{"formula": "Ba3 Be1 Mn2 O6", "sg": "C2, monoclinic", "xc": "a learned potential, on a structure that the potential relaxed and DFT didn't", "volume after relaxation with a machine-learning interatomic potential instead of DFT [Å³ per atom]": 15.87, "MLIP formation energy (MLIP-relaxed structure, no DFT relaxation) [eV atom⁻¹]": -2.639, "MLIP energy above competing phases (MLIP-relaxed structure, no DFT relaxation) [meV per atom]": 29}
{"formula": "MgPtCuIn", "sg": "F-43m", "xc": "r2SCAN", "bulk modulus B [GPa]": 123}
{"formula": "As2 Cs1 Fe1 Na2", "sg": "C2/m, monoclinic", "xc": "r2SCAN", "maximum local moment m_max [μB]": 3.59, "J_s [T]": 0.35}
{"formula": "bismuth thiochloride", "sg": "Pnma, orthorhombic", "xc": "PBE", "ρ [g/cm3]": 5.11, "E_hull (compound itself excluded from the hull) [meV per atom]": -16, "cohesive energy (E_coh) [eV atom⁻¹]": 3.02, "measured": "density = 6.04 g/cm³ (298 K, X-ray)"}